First-principles data

compound, symmetry, functional, result
NaPd3Sb2, "P6mm, #183", r²SCAN, calculated density 7.73 g/cm³; cohesion energy 3.48 eV per atom; DOS at the Fermi level 0.43 per eV per atom
Cu2Be, "P-3m1, #164", r²SCAN, calculated density 7.27 g/cm³; energy relative to competing phases 70 meV atom⁻¹; cohesion energy 3.87 eV per atom; DOS at the Fermi level 0.29 per eV per atom
AgNbMoO6, "Cm, #8", r²SCAN, calculated density 5.30 g/cm³; energy relative to competing phases 36 meV atom⁻¹; cohesion energy 5.62 eV per atom
BeP2O6, "C2/m, #12", r2SCAN+rVV10, calculated density 2.01 g/cm³; energy relative to competing phases 39 meV atom⁻¹; cohesion energy 5.62 eV per atom
LaB3N4, "P-6m2, #187", r²SCAN, calculated density 4.20 g/cm³; energy relative to competing phases 152 meV atom⁻¹; cohesion energy 6.53 eV per atom
Sr2Ge, Fm-3m, r2SCAN+rVV10, calculated density 3.73 g/cm³; energy relative to competing phases 21 meV atom⁻¹; cohesion energy 3.29 eV per atom
BaZn2ThO5, "P4/mmm, #123", r²SCAN, calculated density 7.80 g/cm³; energy relative to competing phases 43 meV atom⁻¹; cohesion energy 5.52 eV per atom
LiSn6Te2, "P-3m1, #164", PBEsol, calculated density 6.52 g/cm³; DOS at the Fermi level 0.49 per eV per atom